When SSe₃Zn₄ (Pmm2, orthorhombic) is calculated with MACE-MPA-0 (machine-learned potential), the shear modulus (Hill average) is 27.80 GPa, the Young's modulus (Hill average) is 72.20 GPa, the Poisson's ratio (Hill average) is 0.299, the longitudinal speed of sound in a polycrystal is 4.480 km/s, the transverse speed of sound in a polycrystal is 2.401 km/s and the elastic Debye temperature is 281.4 K. We ran rVV10 on C10H8N2O2Se (P-1) and found that its formation energy is -0.1 eV/atom.